DFT results

Within r2SCAN, BiNbRu (space group No. 216) is found to have a harmonic average of the effective mass of holes over crystal directions of 0.637 mₑ.
Within MS2, Au2CsK2P2Rb (space group No. 6) is found to have a harmonic average of the effective mass of holes over crystal directions of 2.263 mₑ.
Within r2SCAN, ILi6NO5 (space group No. 216) (remark: doubtful) is found to have a harmonic average of the effective mass of holes over crystal directions of 2.997 mₑ.
Rb2Sc2F4BrCl3 (space group I4mm) was studied in PBEsol, where its harmonic average of the effective mass of holes over crystal directions equals 1.848 mₑ, its GH equals 22.71 GPa, its E_Hill equals 57.99 GPa, its maximum phonon frequency at Γ (simulation cell) equals 566.4 cm-1, its enthalpy of mixing ΔH_mix from the P4/mmm end members RbScF2Cl2 and RbScF2Br2 equals 1.885 meV per atom and its Poisson's ratio from the Hill-averaged bulk and shear moduli equals 0.277.
Within r²SCAN+rVV10, AgH6NaPt (space group No. 149) is found to have a harmonic average of the effective mass of holes over crystal directions of 0.585 mₑ.
BaCl4Cs2 (space group No. 139) was studied in PBEsol+D3 (remark: doubtful), where its harmonic average of the effective mass of holes over crystal directions equals 2.646 mₑ.
Within r²SCAN+D3(BJ), O4S3SeTe4 (space group No. 8) is found to have a harmonic average of the effective mass of holes over crystal directions of 0.760 mₑ, a maximum phonon frequency at Γ (simulation cell) of 626.6 cm-1 and an enthalpy of mixing ΔH_mix from the P21/m end members TeOSe and TeOS of 1.431 meV per atom.
Within r2SCAN, AsNa2Rb (space group No. 225) is found to have a harmonic average of the effective mass of holes over crystal directions of 0.305 mₑ.
Within r2SCAN, AlCl4Hg2In (space group No. 8) is found to have a harmonic average of the effective mass of holes over crystal directions of 0.228 mₑ, a GH of 2.95 GPa, an E_Hill of 7.98 GPa, a Poisson's ratio from the Hill-averaged bulk and shear moduli of 0.354 and a longitudinal wave velocity of the polycrystalline aggregate of 1.705 km/s.
Within PBEsol, GeSi4Sn5 (space group No. 44) (remark: doubtful: the gap is so narrow that the bands may be inverted) is found to have a harmonic average of the effective mass of holes over crystal directions of 0.058 mₑ.
AgPbCl3 (space group Pm) was studied in TASK (remark: doubtful), where its harmonic average of the effective mass of holes over crystal directions equals 1.474 mₑ.
BaO2S2SrZn2 (space group No. 156) was studied in PBEsol, where its harmonic average of the effective mass of holes over crystal directions equals 1.242 mₑ, its GH equals 28.73 GPa, its E_Hill equals 75.20 GPa, its elastic constant C11 equals 109.1 GPa and its elastic constant C12 equals 52.89 GPa.
Within PBEsol, CaSn3O4 (space group P-62c) is found to have a harmonic average of the effective mass of holes over crystal directions of 1.004 mₑ.
Within LDA, Ca3S8SnSr3 (space group No. 166) is found to have a harmonic average of the effective mass of holes over crystal directions of 0.538 mₑ.
CaClO6Tl (space group No. 149) was studied in PBEsol (remark: doubtful), where its harmonic average of the effective mass of holes over crystal directions equals 4.800 mₑ.
Within PBEsol+D3(BJ), SrPbSO6 (space group P312) is found to have a harmonic average of the effective mass of holes over crystal directions of 3.936 mₑ.
HTaTe2 (space group No. 160) was studied in SCAN (remark: doubtful), where its harmonic average of the effective mass of holes over crystal directions equals 0.399 mₑ.
HfZr2PbO8 (space group I-42m) was studied in AK13 (remark: doubtful), where its harmonic average of the effective mass of holes over crystal directions equals 2.272 mₑ.
Within r2SCAN, BaO3Pd (space group No. 194) (remark: doubtful) is found to have a harmonic average of the effective mass of holes over crystal directions of 2.897 mₑ.
AgS2Sc (space group No. 5) was studied in r2SCAN, where its harmonic average of the effective mass of holes over crystal directions equals 0.625 mₑ.
Within r2SCAN, Se2Sr3Te (space group No. 164) is found to have a harmonic average of the effective mass of holes over crystal directions of 0.499 mₑ.
MgCdAt4 (space group I41/a) was studied in r²SCAN+D3(BJ) (remark: doubtful), where its harmonic average of the effective mass of holes over crystal directions equals 1.208 mₑ.
Within TASK, Al3As2P (space group No. 44) is found to have a harmonic average of the effective mass of holes over crystal directions of 0.327 mₑ.
Within r2SCAN, Be2CdSSe2 (space group Cmc21) is found to have a harmonic average of the effective mass of holes over crystal directions of 0.491 mₑ.
AlBiSe3 (space group C2/m) was studied in rVV10 (remark: doubtful), where its harmonic average of the effective mass of holes over crystal directions equals 0.927 mₑ.
Within N12, B2CaSe4 (space group No. 66) (remark: doubtful) is found to have a harmonic average of the effective mass of holes over crystal directions of 0.526 mₑ.
Within r²SCAN+rVV10, Al3As5GaSc (space group No. 44) is found to have a harmonic average of the effective mass of holes over crystal directions of 0.494 mₑ.
Within r²SCAN+D3(BJ), Mg2Cd2S3Se (space group Cm) is found to have a harmonic average of the effective mass of holes over crystal directions of 0.571 mₑ.
Within LDA, Co4GeSi3V4 (space group No. 215) (remark: doubtful) is found to have a harmonic average of the effective mass of holes over crystal directions of 0.656 mₑ.
AgSSeY (space group No. 160) was studied in r2SCAN, where its harmonic average of the effective mass of holes over crystal directions equals 0.358 mₑ.
Within WC, SrCaAuBi (space group F-43m) (remark: doubtful: the gap is so narrow that the bands may be inverted) is found to have a harmonic average of the effective mass of holes over crystal directions of 0.169 mₑ.
Within r²SCAN+rVV10, Ca2I2Te (space group No. 166) is found to have a harmonic average of the effective mass of holes over crystal directions of 0.582 mₑ.